{"compound": "AsTe₂", "system": "(0001)-oriented film, around 11 Å in thickness", "method": "LDA", "work function [eV]": 5.28}
{"compound": "IrPd₂Te₆", "space_group": "P-31m", "system": "(10-10) face, d_slab = 6.2 Å", "method": "PBEsol", "work function [eV]": 4.91}
{"compound": "cubic BaSi₂", "system": "(001) face, d_slab = 5.0 Å", "method": "LDA", "work function [eV]": 3.20}
{"compound": "Ta₂CoAl₃", "space_group": "P6₃/mmc", "system": "(10-10) face, d_slab = 4.4 Å", "method": "PBEsol", "work function [eV]": 4.13}
{"compound": "NbNiSi", "space_group": "Pnma", "system": "(001) face, d_slab = 10.5 Å", "method": "SG4", "work function [eV]": 4.04}
{"compound": "Pd₂NiAu", "space_group": "P4/mmm", "system": "(110) face, d_slab = 5.9 Å", "method": "HSE12", "remark": "doubtful: the cells may be in different spin or electronic states, so their differences needn't come from the stated change", "work function [eV]": 4.64}
{"compound": "Ca₄Pt₃Ag", "space_group": "R-3m", "system": "(10-10) face, d_slab = 7.1 Å", "method": "PBEsol", "work function [eV]": 3.12}
{"compound": "ZnBi2F12", "system": "neutral F vacancy (site 1 of 6) in a sheet, 30-atom cell", "method": "LDA", "remark": "doubtful", "work function [eV]": 8.94}
{"compound": "Hf₂WSi₂", "space_group": "P4/mbm", "system": "(100) face, d_slab = 13.2 Å", "method": "optPBE-vdW", "work function [eV]": 4.29}
{"compound": "Ti3Te2", "space_group": "I4/mmm", "system": "sheet, 1 layer", "method": "r2SCAN+rVV10", "work function [eV]": 4.19}
{"compound": "Ni₂HfGe₂", "space_group": "P4/nmm", "system": "(100) face, d_slab = 7.5 Å", "method": "r2SCAN+rVV10", "work function [eV]": 4.42}
{"compound": "Ni2AgSn", "space_group": "Ama2", "system": "(100) surface, 8.8 Å film", "method": "WC", "work function [eV]": 4.56}
{"compound": "Ca₃Ag₂Ge₄", "space_group": "C2/m", "system": "(010) face, d_slab = 8.7 Å", "method": "HSE06", "work function [eV]": 3.58}
{"compound": "CaNi₂SiAs", "space_group": "I4mm", "system": "(100) face, d_slab = 6.0 Å", "method": "HSE06", "work function [eV]": 3.88}
{"compound": "ZrIn3", "space_group": "I4/mmm", "system": "(100) surface, 8.4 Å film", "method": "PBEsol", "work function [eV]": 4.19}
{"compound": "Sc3RhGaAl2Sn2", "system": "(010) film, about 12 Å thick ({10-10} on the underlying hexagonal axes), with Hf for the outermost Sc", "method": "BEEF-vdW", "work function [eV]": 4.04}